GGA-PBEsol predicts that the (101) facet of CoPd2Al3 (space group P4/mmm, No. 123) (film thickness 11.1 Å) has an E_surf of 2.1 J/m^2.
GGA-PBEsol gives the (100) facet of HfMo2Ga2 (space group P4/mbm, No. 127) (film thickness 10.3 Å) an E_surf of 2.7 J/m^2.
GGA-PBEsol predicts that the (110) facet of IrPtSi (space group F-43m, No. 216) (film thickness 8.0 Å) has an E_surf of 2.3 J/m^2.
MS0 gives the (100) surface of CdSbP (space group C2) (6.6 Å film) (remark: doubtful: it includes the strain energy of another functional's geometry) an E_surf of 0.6 J/m^2.